First-principles data

ScY₂N₃ (P-3m1) was studied in r2SCAN (remark: without LO-TO splitting), where its highest optical phonon frequency at Γ equals 604 cm^-1. Within r2SCAN + spin-orbit coupling, hole carriers in BiTlCs₂F₆ (Fm-3m) is found to have a thermoelectric power at 600 K and a carrier density of 1e+18 cm⁻³ of 464 uV/K, a thermoelectric power at 600 K and a carrier density of 1e+19 cm⁻³ of 270 uV/K and a thermoelectric power at 600 K and a carrier density of 1e+20 cm⁻³ of 107 uV/K. Within r2SCAN, Ni₁₆Hf₆Si₇ (Fm-3m) is found to have an average vibrational frequency of the hafnium atoms of 126 cm^-1, an average vibrational frequency of the nickel atoms of 210 cm^-1 and an average vibrational frequency of the silicon atoms of 334 cm^-1. Within r2SCAN + spin-orbit coupling, conduction electrons in KAl(CO₃)(OH)₂ (Cmcm) is found to have a maximum PF/τ at 300 K of 5.3 ×10¹⁰ W/(m K² s), a maximum PF/τ at 600 K of 12 ×10¹⁰ W/(m K² s) and a maximum PF/τ at 900 K of 18 ×10¹⁰ W/(m K² s). TiBi₂O₅ (Cmc2₁) was studied in r2SCAN, where its peak electromechanical coupling k² of the shear thickness mode equals 5.1 %, its maximum e_31,f of a clamped film equals 1.64 C/m² and its largest energy harvesting figure of merit e_31,f²/ε equals 6.6 GPa. Within HSE06 + spin-orbit coupling, electrons in Sr(NO3)2 (Pa-3) (remark: The electrons are so heavy that they may hop rather than move in bands, which the calculation assumes) is found to have a thermoelectric power at 300 K and a carrier density of 1e+18 cm⁻³ of -820 uV/K, a thermoelectric power at 300 K and a carrier density of 1e+19 cm⁻³ of -621 uV/K, a thermoelectric power at 300 K and a carrier density of 1e+20 cm⁻³ of -422 uV/K and a thermoelectric power at 300 K and a carrier density of 1e+21 cm⁻³ of -221 uV/K. Bi₅LaO₉ (Cm) was studied in r2SCAN + spin-orbit coupling (remark: The undoped crystal's own electrons and holes change the coefficient by 10 μV/K or more up to 10¹⁸ per cm³ at 900 K, and the second set's often at heavier doping and lower temperature too. Those values hang on the gap, and on giving electrons and holes the same relaxation time. r2SCAN usually makes a gap too narrow. HSE06 gives these bands a gap of 2.06 eV), where its n_i(900 K) equals 4.3e+16 cm⁻³. Within r2SCAN + spin-orbit coupling, SnCu₂O₃ (Imm2) (remark: The undoped crystal's own electrons and holes change the coefficient by 10 μV/K or more up to 10²¹ per cm³ at 300 K, up to 10²¹ at 600 K and up to 10²¹ at 900 K, and the second set's often at heavier doping and lower temperature too. Those values, of which some even have their sign reversed, hang on the overlap, and on giving electrons and holes the same relaxation time. r2SCAN can close a real gap. HSE06 gives these bands no gap) is found to have an intrinsic Seebeck coefficient along the a axis at 300 K of -18 uV/K, an intrinsic Seebeck coefficient along the a axis at 600 K of -19 uV/K, an intrinsic Seebeck coefficient along the a axis at 900 K of -29 uV/K, an undoped b-axis Seebeck coefficient at 300 K of 42 uV/K, an undoped b-axis Seebeck coefficient at 600 K of 34 uV/K and an undoped b-axis Seebeck coefficient at 900 K of 23 uV/K. Within r2SCAN, Bi2WO6 (Pca21) (at 300 K) is found to have a lattice thermal conductivity along the a axis within a single 100 nm grain of 2.1 W/mK, an intragrain lattice thermal conductivity along b for a grain size of 100 nm of 1.0 W/mK and a c-axis κ_ph within one 100 nm crystallite of 2.3 W/mK. Within r2SCAN+rVV10, La2Br5 (P21/m) (at 300 K) is found to have a phonon frequency below which 50% of the heat is carried for a grain size of 100 nm of 38 cm^-1 and a phonon frequency below which 90% of the heat is carried for a grain size of 100 nm of 103 cm^-1. Within HSE06 + spin-orbit coupling, conduction electrons in PbIn₄Sr₃ (Cmcm) is found to have a thermoelectric power at 600 K and a carrier density of 1e+18 cm⁻³ of 3 uV/K, a thermoelectric power at 600 K and a carrier density of 1e+19 cm⁻³ of 3 uV/K, a thermoelectric power at 600 K and a carrier density of 1e+20 cm⁻³ of 1 uV/K and a thermoelectric power at 600 K and a carrier density of 1e+21 cm⁻³ of -17 uV/K. K2NaInP2 (Ibam) was studied in r2SCAN+rVV10, where its vibrational free energy at 50 K equals 28 meV per atom, its vibrational free energy at 100 K equals 24 meV per atom, its vibrational free energy at 200 K equals 3 meV per atom, its vibrational free energy at 298 K equals -29 meV per atom, its vibrational free energy at 600 K equals -171 meV per atom and its vibrational free energy at 1000 K equals -418 meV per atom.